With r2SCAN, we obtain for Cd substituting for Pd in Y3Ir2Pd (C2/m) (1 in 4) a substitutional energy of 1.3 eV. With LDA, we obtain for a Br_{O} center (4-fold site) in M-NbYO4 (1 out of 16) (remark: doubtful: it includes the strain energy of another functional's geometry) a substitutional energy of 5.5 eV. Calculations on a Ta_{Al} center (site 2 of 3) in Al6Fe (Cmcm) (1 out of 24) with PET-MAD-S 1.6 (machine-learned potential) yield a substitutional energy of 0.2 eV. With r2SCAN, we obtain for an As_{N} center (site 1 of 3) in TiMg2SiN4 (Pmn2_1) (1 out of 16) a substitutional energy of 4.2 eV. Calculations on an Au_{Pd} center in Ag5Pd (Cmmm) (1 out of 6) with r²SCAN+rVV10 (remark: doubtful) yield a substitutional energy of 0.1 eV. With PBEsol, we obtain for Fe substituting for Mn in LiMnPO4 (Cmcm) (1 in 4) (remark: not the ground state) a substitutional energy of 1.0 eV. Calculations on an As_{N} center in AgBC4N4 (P-43m) (1 out of 16) with SCAN+rVV10 (remark: doubtful: it includes the strain energy of another functional's geometry) yield a substitutional energy of 2.5 eV. Calculations on W substituting for Ta (site 1 of 2) in 4Hc-TaSe2 (P63mc) (1 in 12) with optB88-vdW (remark: doubtful: it includes the strain energy of another functional's geometry) yield a substitutional energy of 1.0 eV. Calculations on Bi substituting for In in D019 Ti3In (P63/mmc) (1 in 6) with vdW-DF2 (remark: doubtful: it includes the strain energy of another functional's geometry) yield a substitutional energy of 0.3 eV. Calculations on a Nb_{Zr} center (8-fold site) in D88 Zr5Si3 (1 out of 20) with SCAN+rVV10 (remark: doubtful: it includes the strain energy of another functional's geometry) yield a substitutional energy of 0.1 eV. Calculations on a Se_{S} center in TeS2 (C2) (1 out of 16) with rev-vdW-DF2 yield a substitutional energy of 0.1 eV. Calculations on an In_{Sn} center in SnHf5Sb2 (C2/c) (1 out of 4) with MS-PBEl (remark: doubtful: it includes the strain energy of another functional's geometry) yield a substitutional energy of 0.3 eV. With r2SCAN, we obtain for Cd substituting for Zn (next to 6 Cu and 6 Zn) in Cu4Zn5 (I4/mmm) (1 in 15) a substitutional energy of 0.6 eV. Calculations on a W_{Mo} center (site 1 of 3) in VMo3S3Te5 (P1) (1 out of 6) with LDA (remark: doubtful: it includes the strain energy of another functional's geometry) yield a substitutional energy of 0.4 eV. Calculations on Lu substituting for Hf (site 1 of 2) in HfSnS4 (P3m1) (1 in 6) with vdW-DF2 (remark: doubtful) yield a substitutional energy of 0.4 eV. With HSE06, we obtain for an Ag_{Pd} center in Au3Pd3Mg (P6_3/m) (1 out of 12) (remark: doubtful: it includes the strain energy of another functional's geometry) a substitutional energy of 0.4 eV.